Computed values

crystal & system & theory & remark & initial-state Zn 1s binding-energy shift (relative to its element's mean in the defect-free film) [eV] & initial-state Zn 1s binding-energy shift (relative to the same atom without the defect) [eV] \\
\hline
InGaZnO4 quenched into the amorphous state at 270 K ps⁻¹ & Zn atom (bonded to 5 O; 2.54 Å from the defect) at interstitial H (charge -1; as a hydroxyl; nearest metals Ga at 2.3 Å, Ga at 2.3 Å, Zn at 2.4 Å, Zn at 2.5 Å and In at 3.2 Å) & r²SCAN & not checked against measurements; a learned potential made the glass; metals trap two of the electrons, and in HSE06 such forms are almost never as stable as charge +1; includes a lasting rearrangement of the glass; without the cell's charged background, about 0.2 eV higher per unit of positive charge; with the core hole its sign may differ & 0.18 & 0.56 \\
a-InZnO (In:Zn = 1:3) & Zn atom (bonded to 4 O; to 5 O without the defect; 2.69 Å from the defect) at interstitial H (charge -1; as a hydroxyl; nearest metals Zn at 2.2 Å, Zn at 2.3 Å, In at 2.5 Å, In at 2.6 Å and In at 2.6 Å) & r²SCAN & not checked against measurements; a learned potential made the glass; it may ionize in a larger cell; metals trap two of the electrons, and in HSE06 such forms are almost never as stable as charge +1; includes a lasting rearrangement of the glass; without the cell's charged background, about 0.2 eV higher per unit of positive charge; with the core hole its sign may differ & 0.29 & -0.04 \\
amorphous 3:1:2 indium-gallium-zinc oxide & Zn atom (bonded to 3 O and 1 H; to 4 O without the defect; 1.67 Å from the defect) at interstitial H (charge -1; as H on metal; nearest metals Zn at 1.6 Å, Zn at 1.7 Å, Ga at 3.1 Å, In at 3.3 Å and In at 3.3 Å) & r²SCAN & not checked against measurements; a learned potential made the glass; usually not the lowest form at this charge; without the cell's charged background, about 0.2 eV higher per unit of positive charge; with the core hole its sign may differ & -0.19 & -0.23 \\
a-GaZnO (Ga:Zn = 1:1) & Zn atom (bonded to 5 O; 2.65 Å from the defect) at an O vacancy holding one H (charge -1; as H on metal; the missing O was bonded to 1 Ga and 3 Zn; nearest metals Ga at 1.5 Å, Zn at 1.7 Å, Zn at 1.8 Å, Zn at 2.0 Å and Ga at 3.3 Å) & r²SCAN & not checked against measurements; a learned potential made the glass; metals trap two of the electrons, and in HSE06 such forms are almost never as stable as charge +1; without the cell's charged background, about 0.2 eV higher per unit of positive charge; with the core hole its sign may differ & -0.43 & 0.18 \\
amorphous 1:1:2 indium-gallium-zinc oxide & Zn atom (bonded to 4 O; 3.78 Å from the defect) at interstitial H (charge -1; as H on metal; nearest metals Zn at 1.7 Å, Zn at 1.8 Å, Ga at 2.2 Å, Zn at 2.9 Å and Zn at 3.1 Å) & r²SCAN & not checked against measurements; a learned potential made the glass; usually not the lowest form at this charge; includes a lasting rearrangement of the glass; without the cell's charged background, about 0.2 eV higher per unit of positive charge; with the core hole its sign may differ & 0.26 & -0.53 \\